Q: What does DD-r2SCANH give for B2S2O9 in C2?
A: The computed VBM–CBM gap is 11.7 eV.